Computed values

AuGa [P63/mmc] by HSEsol -> theoretical band gap 0.00 eV; vs observed: AuGa (B31): band gap 0 eV (a metal, no gap)
monoclinic NbCa2N3 [C2/c] by HSE06 -> theoretical band gap 2.09 eV